[DD-r²SCANH] cubic Dy₂O₃ (remark: 4f levels left out): bandgap difference (lowest direct − fundamental, DD-r2SCANH) = 0.03 eV
[DD-r²SCANH] monoclinic AlCa₂LiMg₂N₄ (C2/m, no. 12): bandgap difference (lowest direct − fundamental, DD-r2SCANH) = 0.07 eV
[DD-r²SCANH with spin-orbit coupling] AsSeS (C2): bandgap difference (lowest direct − fundamental, DD-r2SCANH) = 0.21 eV
[DD-r²SCANH with spin-orbit coupling] orthorhombic Cl₅Cs₃Cu₂ (Pnma, no. 62): bandgap difference (lowest direct − fundamental, DD-r2SCANH) = 0.00 eV
[DD-r²SCANH with spin-orbit coupling] K2TaNbO6 (P4mm): bandgap difference (lowest direct − fundamental, DD-r2SCANH) = 0.80 eV
[DD-r²SCANH with spin-orbit coupling] trigonal Bi₃Na₃S₂Se₄ (P3̄m1, no. 164): bandgap difference (lowest direct − fundamental, DD-r2SCANH) = 0.15 eV
[DD-r²SCANH with spin-orbit coupling] triclinic CuLi₄Mg₂Rb₅S₉TeZn₃ (P1, no. 1): bandgap difference (lowest direct − fundamental, DD-r2SCANH) = 0.00 eV
[DD-r²SCANH] antifluorite K2O (Fm-3m): bandgap difference (lowest direct − fundamental, DD-r2SCANH) = 0.55 eV
[DD-r²SCANH with spin-orbit coupling] Y2(AsO4)(PO4) (I-4m2): bandgap difference (lowest direct − fundamental, DD-r2SCANH) = 0.00 eV
[DD-r²SCANH with spin-orbit coupling] triclinic Al₃Cd₂Cu₃Se₂Te₈Zn₂ (P1, no. 1): bandgap difference (lowest direct − fundamental, DD-r2SCANH) = 0.00 eV
[DD-r²SCANH with spin-orbit coupling] tetragonal Cd₂HgTe₄Zn (P4̄m2, no. 115): bandgap difference (lowest direct − fundamental, DD-r2SCANH) = 0.00 eV
[DD-r²SCANH with spin-orbit coupling] trigonal BLiMgN₃Y (P3m1, no. 156): bandgap difference (lowest direct − fundamental, DD-r2SCANH) = 0.66 eV